DFT results

- Y3Ir2Pd (P4/mmm): GGA-PBEsol (remark: without LO-TO splitting) top zone-centre optical mode 200 cm⁻¹
- Al4NSb3 (I-42m), +1.5% [110] uniaxial strain: HSE calculated E_g (direct) 0.883 eV, energy relative to the unstrained structure 1.678 meV atom⁻¹, uniaxial stress (+ tensile, − compressive) 1.560 GPa
- Na2ZnGeCl6 (R3): PET-OMAD-S (machine-learned potential) G_H 6.13 GPa, VRH-averaged elastic modulus E 16.11 GPa, elastic stiffness c11 27.86 GPa, elastic stiffness c12 12.91 GPa, elastic stiffness c13 9.61 GPa, elastic stiffness c33 16.05 GPa
- WCu3 (Pm-3m), lattice fixed to that of WRu3: HSE03 (remark: without LO-TO splitting) top zone-centre optical mode 175 cm⁻¹